{"formula": "Nb3Ge2", "sg": "P4/mbm", "case": "neutral Nb-on-Ge antisite, 30-atom cell, Ge-rich", "xc": "r2SCAN meta-GGA", "defect formation energy [eV]": 3.61}
{"formula": "CaTa2O6", "sg": "C2/m", "case": "neutral Ta-on-Ca antisite, 36-atom cell, from the pure elements", "xc": "r2SCAN meta-GGA", "defect formation energy [eV]": 6.07}
{"formula": "Ca2AuCu3Ge4", "sg": "No. 115", "case": "neutral gold-on-germanium antisite defect (AuGe) (site 1 of 3), 30-atom simulation cell, with respect to the elemental phases", "xc": "PET-OMat-S (machine-learned potential)", "defect formation energy [eV]": -0.03}
{"formula": "BeGePAs", "sg": "No. 9", "case": "neutral beryllium-on-germanium antisite defect (BeGe), 40-atom simulation cell, with respect to the elemental phases", "xc": "r2SCAN meta-GGA", "defect formation energy [eV]": 1.21}
{"formula": "LaIrAs2", "sg": "No. 166", "case": "neutral iridium vacancy (VIr), 32-atom simulation cell, with respect to the elemental phases", "xc": "r²SCAN+SOC", "remark": "doubtful: it includes the strain energy of another functional's geometry", "defect formation energy [eV]": 3.03}
{"formula": "K2AuAsS4", "sg": "P21/m", "case": "neutral S-on-Au antisite, 32-atom cell, from the pure elements", "xc": "PET-OMat-S+D3(BJ) (machine-learned potential)", "defect formation energy [eV]": 0.95}
{"formula": "calcite-type FeBO3", "sg": "R-3c", "case": "neutral B interstitial, 40-atom cell, from the pure elements", "xc": "DFT (PBEsol)", "remark": "doubtful", "defect formation energy [eV]": -0.30}
{"formula": "ordered Si0.5Sn0.5", "sg": "No. 44", "case": "neutral tin vacancy (VSn) (site 3 of 5), supercell size: 30 atoms, chemical potential limit: Sn-rich", "xc": "vdW-DF-cx", "remark": "doubtful: it includes the strain energy of another functional's geometry", "defect formation energy [eV]": 1.71}